Simulation summary

compound; space group; system; method; remark; result
Cu; Fm-3m; Co_Cu-H_i pair, cell with 108 lattice sites, defect–defect distance 3.15 Å, 3 bridging host atoms, H 6-fold coordinated to Cu; PBEsol on rescaled r²SCAN geometries; not checked against measurements; pair binding energy (positive when binding is favorable) -0.041 eV
NbN; P-6m2; dissolved Y, rich limits set by the pure elements or spontaneous vacancies, ignoring other compounds; PBEsol on r²SCAN geometries; the same calculation in r2SCAN missed its lab check; "equilibrium activation energy for diffusion by the Nb vacancy mechanism, relative to its most stable site (Nb-rich limit) 6.13 eV; Q (V_Nb mechanism, equilibrium, N-rich, from the most stable site) 3.47 eV"
corundum (Al2O3); -; vacancy-Y pair (V(O)–Y(Al)), M_tot = 1 μ_B at q = +3, M_tot = 0 μ_B at q = +2; HISS; such values missed their lab check; emission FWHM at 0 K for electron capture in charge state +3 0.82 eV
amorphous multicomponent oxide with In, Ga and Zn cations in a mole ratio of 2:1:3; -; "In atom (bonded to 5 O; 3.34 Å from the defect) at interstitial H (charge -1; as H on metal; nearest metals Zn at 1.7 Å, Ga at 1.8 Å, In at 2.6 Å, Ga at 3.0 Å and Zn at 3.0 Å)"; r²SCAN; "not checked against measurements; a learned potential made the glass; usually not the lowest form at this charge; without the cell's charged background, about 0.2 eV higher per unit of positive charge; with the core hole its sign may differ"; "initial-state In 1s core-level binding energy shift relative to the In average in the defect-free film 0.10 eV; initial-state In 1s core-level shift (CLS) from the same atom's binding energy in the pristine structure -0.01 eV"
CH3CH2OH* → CH2CH2OH* + H* step on an Ir(111) slab with 2.5 Me-amd per nm² already adsorbed; -; 1.61 nm² cell, Me-amd: N,N'-dimethylacetamidinate; r²SCAN+rVV10//rev-vdW-DF2; not checked against measurements; ΔrE for separately adsorbed species -0.06 eV
bare In0.5Ga0.5As (110) substrate; -; "surface Ga atom (bonded to 3 As, and to Cl of the adsorbate; 0.4 Å below the adsorbate-free surface's top heavy atom) beside reacted SiH2Cl2 (split into ClH2Si (on As) and Cl (on Ga)), areal coverage of 0.69 per square nanometer"; HSE06 ΔSCF on r²SCAN+rVV10 geometries; "its lab check passed, but had no case like this; the alloy is an ordered stand-in; its calibration, in a metal, may not carry over; other products may be lower"; binding energy Eb of the gallium 2p3/2 level with respect to the vacuum level of the surface without adsorbates (calibrated to one measured line) 1121.94 eV
(2×1)-reconstructed Ge(100) surface with each dimer atom capped by one H; -; "C atom (in C2H6In; bonded to 3 H and In; one of 2 alike) of the adsorbed product of the step Ge-H* + InMe3 → Ge-InMe2* + CH4, areal coverage of 0.78 per square nanometer"; PBEsol ΔSCF on r²SCAN+rVV10 geometries; "its lab check passed, but had no case like this; the product may have lower forms"; binding energy Eb of the carbon 1s level with respect to the vacuum level of the surface without adsorbates (calibrated to one measured line) 288.32 eV
ZB GaAs; -; vacancy-Zn pair (V(As)–Zn(Ga)), lowest-energy structure taken separately for each charge; DD-r²SCAN; -; "P_min (q = +2, EF at VBM), lowest principal value of the elastic dipole tensor Pij (P > 0 for expansion) 7.1 eV; middle eigenvalue of the elastic dipole tensor, charge state +2, EF at the valence band maximum (positive for lattice expansion) 10.1 eV; most positive principal value of the elastic dipole tensor for charge state +2, Fermi level pinned at the VBM (positive for an expansive defect) 10.1 eV"
ordered Hf0.5Zr0.5O2; P-1; Pd in an interstitial position (Pd(i)), ordered phase of the alloy; G0W0@r²SCAN + r²SCAN relaxation energies; "a lower state may be missing; less sure for a partly filled d or f shell; the host's gap may be too narrow; not converged with the cell's size; not checked against measurements"; (2-/0) level relative to the valence band maximum 4.99 eV
wurtzite AlN; -; Sr replacing Al (Sr(Al)), charge +1, spin 1, about Cs symmetry, nucleus: Al with 4 N at 1.87 to 1.90 Å, 4.51 Å from the atom with the most spin, mean of 2 alike; r²SCAN on HSE06 geometries; -; "quadrupole coupling constant CQ(²⁷Al) -2.53 MHz; Voronoi atomic spin population ρ 0.005 electrons"
gaseous GeCl3(hfac)⁺; -; doublet, cation of: trichloro(hexafluoroacetylacetonato)germane; ωB97X-D3(BJ); -; "Hirshfeld charge of the germanium atom 0.53 e; minimum Hirshfeld charge on a single Cl atom -0.01 e; most positive Hirshfeld charge on a single Cl atom 0.01 e; Hirshfeld charge on the hfac ligand 0.49 e; Hirshfeld spin population ρ_spin(Ge) 0.01; Hirshfeld spin population on each Cl atom 0.00"
W2N; I41/amd; free-standing [100] NW (diameter 0.93 nm), 24 atoms per unit cell, composition W16N8, T = 300 K, transport along the wire axis; r²SCAN; not checked against measurements; "ballistic conductance 4.10 G₀; Sharvin conductance per unit area 0.471 ×10¹⁵ S/m²; per-area ballistic conductance ratio (G/A)/(G/A)_bulk 0.536; relative conductivity σ/σ_bulk (constant-τ approximation, same τ for both) 0.426"